Simulation summary

bixbyite In2O3, W–O defect pair (W_In–O_i), charge state +1, at the In site coordinated by 6 O at 2.13–2.23 Å; r²SCAN (remark: such values missed their lab check, which had only other elements); initial-state In 3d ΔBE referenced to the defect-free host (1 atom, distance to defect center 2.9 Å, algebraic minimum over 2 nonequivalent sites at that distance): 0.19 eV; initial-state chemical shift of the indium 3d binding energy, referenced to the perfect lattice, for the atom with the higher value of 2 distinct kinds lying 2.9 Å from the centre of the defect: 0.32 eV; initial-state In 3d ΔBE referenced to the defect-free host (1 atom, distance to defect center 3.2 Å, algebraic minimum over 2 nonequivalent sites at that distance): 0.50 eV; initial-state chemical shift of the indium 3d binding energy, referenced to the perfect lattice, for the atom with the higher value of 2 distinct kinds lying 3.2 Å from the centre of the defect: 0.57 eV; initial-state chemical shift of the indium 3d binding energy for one atom 3.8 Å from the centre of the defect, referenced to the perfect lattice: 0.59 eV
gas-phase dissociative ionization e⁻ + ZrMeF3 → ZrF3⁺ + CH3 + 2 e⁻; CCSD(T)//ωB97X-D3(BJ) (remark: not checked against measurements); thermochemical threshold at 0 K: 11.08 eV
free-standing slab model of the anatase (I41/amd) TiO2 (100) surface containing 8 cation layers, 2×1 supercell, 7 H2O adsorbed on each surface per 72 Å² cell; r2SCAN+rVV10 (remark: the same calculation in HSE06 missed its lab check; some molecules are loosely bound and turn easily; sensitive to the arrangement of H; the k-mesh can miss a band edge); ionisation energy from the bulk band edge (mean of both faces): 6.63 eV
a free-standing (001) film of 6 cation layers cut from polar orthorhombic (Pca21) ZrO2, polar axis c, 1×2 cell, with 2 × (OH⁻ added on the positive face and H⁺ added on the negative face), doped with 2 N for O and 1 O vacancy per 53 Å² cell, dopants in the outermost cation layer at the polarization's positive face; LDA on r2SCAN+rVV10 geometries (remark: not checked against measurements; includes a lasting rearrangement of the host); dissolution energy of N from NH3 with formation of H2O: 2.044 eV per N
gas-phase reaction CoCl2(C2H4) → CoCl2 + C2H4; a collision-limit estimate on CCSD(T)//PBE0-D3(BJ) (remark: not checked against measurements; a large T1 diagnostic); log10 of the upper limit to the high-pressure-limit rate constant (s⁻¹) at 200 °C: 10.5; log10 of the upper limit to the high-pressure-limit rate constant (s⁻¹) at 300 °C: 11.4; log10 of the upper limit to the high-pressure-limit rate constant (s⁻¹) at 400 °C: 12.1
reaction Ta((CH3)3CN)(N(CH3)2)(NH3)* → Ta((CH3)3CN)(NH3)* + N(CH3)2* on N-terminated ε-TaN(10-11); harmonic transition-state theory on rev-vdW-DF2 (remark: this method missed its lab check on barriers); lg(k_fwd/s⁻¹) at 200 °C: 4.2; lg(k_fwd/s⁻¹) at 300 °C: 5.9; lg(k_fwd/s⁻¹) at 400 °C: 7.1; log10 of the reverse reaction rate per site in s⁻¹ at unit coverages and 300 °C: 6.4
Al2Cu (No. 140), (112) face, outer planes as cut: Al2Cu2/Al/Al/Al2Cu2 at depths of 0.0/0.7/1.4/2.1 Å, axes: 6.0 × 6.0 × 4.9 Å; RPBE//rev-vdW-DF2 (remark: not checked against measurements); surface energy σ (at mid-range chemical potentials): 1.3 J m-2
aqueous [Ga(C7H3NO4)(H2O)3]⁺, octahedral, singlet, ligand bound by 2 carboxyl O and 1 ring N; ligand, in any protonation state: dipicolinate; ωB97M-V/SMD//B3LYP-D4 with no outer waters; IAO net charge q(Ga): 1.36 e; intrinsic atomic orbital charge on the dipicolinate ligand: -1.10 e; ⟨q_IAO⟩ of the H₂O ligands: 0.24 e; intrinsic atomic orbital (IAO) charge of the most positive hydrogen: 0.458 e
dissociative electron ionisation of an isolated NiCl2(NH3) molecule into NiCl2⁺, neutral NH3 and 2 outgoing electrons; B2GP-PLYP-D3(BJ)//ωB97X-D3(BJ) (remark: not checked against measurements; a ground state's spin is unsure); thermochemical threshold at 0 K: 12.67 eV
the gas-phase reaction B(NH2)(NMe2)2 → B(NH2)(NMe2) + NMe2; ωB97M-V//PBE0-D3(BJ) (remark: not checked against measurements); BDE at 298 K: 464.7 kJ/mol; Gibbs free energy of reaction at 298 K and 1 bar: 404 kJ/mol; Gibbs free energy of reaction at 500 K and 1 bar: 362 kJ/mol; Gibbs free energy of reaction at 700 K and 1 bar: 322 kJ/mol
GaInO4Zn (No. 10), Ag substitutional on Ga (AgGa), ordered cation arrangement, net magnetization 1 μB (q = -1), 0 μB (q = -2); HISS (remark: such values missed their lab check); vertical photoionization energy for electron emission from charge state -2: 2.27 eV; photon energy of vertical emission on hole capture at charge -2, if radiative: 1.77 eV
isolated GaN(10-10) slab of 6 cation planes built from the P6_3mc wurtzite phase, in-plane lattice constants optimized, areas taken before relaxation, unpassivated; r2SCAN+rVV10 (remark: not checked against measurements; the k-mesh can miss a band edge); mean IE of the two faces: 5.94 eV; electron affinity χ (two-surface average): 3.96 eV; calculated band gap (counting any surface states): 2.0 eV
amorphous SiO2 with 4.1×10¹⁴ OH/cm², H2 adsorbed on a full inhibitor layer of (dimethylamino)trimethylsilane (bound by SiMe3(NMe2) + H* → SiC3H9* + C2H7N; 2.8 per nm²), cell footprint 1.45 nm²; transition-state theory on optB88-vdW//r2SCAN+rVV10 (remark: r2SCAN+rVV10 missed its lab check on layers' densities and losses; one patch of a glass that a learned potential made; the slab has a lower form); log10 k_des (k_des in s⁻¹) for desorption of the intact molecule at 150 °C: 11.7; log10 k_des (k_des in s⁻¹) for desorption of the intact molecule at 250 °C: 11.6; log10 k_des (k_des in s⁻¹) for desorption of the intact molecule at 350 °C: 11.5; log10 k_des (k_des in s⁻¹) for desorption of the intact molecule at 450 °C: 11.4
bare Mo(110) slab, reaction Ru(dmbd)(CO)3 → Ru(dmbd)(CO)2* + CO* (Ru(dmbd)(CO)3 = tricarbonyl(2,3-dimethylbutadiene)ruthenium), cell footprint 1.12 nm²; r2SCAN+rVV10; Ru–C separation at the saddle point for the bond that breaks: 2.82 angstrom; lower limit on the imaginary-mode wavenumber at the TS: 34 cm^-1
pair of neutral Li and Hf atoms in vacuum, lowest electronic state found, positive when Hf carries the partial positive charge; scalar-relativistic r2SCAN; dipole moment at a separation of 1.5 Å: 0.03 D; dipole moment at a separation of 1.6 Å: -0.28 D; dipole moment at a separation of 1.8 Å: -1.95 D; dipole moment at a separation of 2 Å: -2.11 D; dipole moment at a separation of 2.2 Å: -2.21 D; dipole moment at a separation of 2.4 Å: -2.38 D
HfO2, tetragonal, S.G. P42/nmc, 12.5% of cation sites occupied by Ce, stress-free, Hf28Ce4O64 SQS supercell, one configuration; r2SCAN+rVV10 (remark: this method missed its lab check; the tetragonal cell is distorted, and is tetragonal only on average); relative energy (polar Pca2_1 phase = 0): 40.4 meV per formula unit